First-principles data

amorphous InGaZnO$_{4}$ (a-InGaZnO$_{4}$), O atom (bonded to 2 Ga and 2 Zn; to 1 Ga and 2 Zn without the defect; 3.22 Å from the defect) at an O vacancy (charge +2; the missing O was bonded to 3 In and 1 Ga; nearest metals Ga at 2.1 Å, In at 2.3 Å, In at 2.4 Å, In at 2.5 Å and Zn at 3.1 Å); DFT (r2SCAN) (remark: such values missed their lab check; a learned potential made the glass; includes a lasting rearrangement of the glass); C_Q(¹⁷O): 3.19 MHz; electric field gradient asymmetry parameter: 0.52